Computed values

Q: What does DFT-r2SCAN give for the complex formed by a Sr substitutional on Hf and an Al substitutional on Hf in monoclinic HfO2 (charge state -3) (remark: such values missed their lab check, which had only other elements)?
A: The initial-state ΔBE(Hf 4f) vs. defect-free crystal (single atom at r = 2.9 Å from defect center) is -1.00 eV and the initial-state ΔBE(Hf 4f) vs. defect-free crystal (single atom at r = 3.0 Å from defect center) is -0.62 eV.